Computed values

La₂Ni₃Ge (P-6m2, #187), (11-20) surface, thickness t = 8.2 Å by HISS => calculated electronic band gap 0.0 eV
Co₂Pt₅Ni₅ (C2/m, #12), neutral Co-site vacancy, 36-atom cell, μ_i = μ_i(pure element) by PET-OMat-S (machine-learned potential) => defect formation energy 1.4 eV
Sn₃Si₄C₃ (P1, #1), P at the C position (site 3 of 3), 1/9 substitution by r2SCAN => ΔE_sub -0.8 eV
Au6Sn3Bi (Cmc21), (100) surface, 9.3 Å film by PBEsol => density of electronic states g(E) within roughly 0.2 eV on either side of the Fermi level 0.359 states/eV per atom
Si₂Se (Cmcm, #63), two-dimensional structure, number of layers: 2 by HSE06 => VBM depth below vacuum 5.1 eV
Ag₂Zn₂Sn (P4/mbm, #127), Li at the Zn position, 1/12 substitution by r2SCAN+D3(BJ)-ATM+SOC => density of electronic states g(E) within roughly 0.4 eV on either side of the Fermi level 0.274 states/eV per atom
PtCu8 (I4/mmm) by PBEsol => ΔH_f -0.1 eV per atom
Sb₃AsS₆, two-dimensional structure by LDA (remark: doubtful) => VBM depth below vacuum 5.5 eV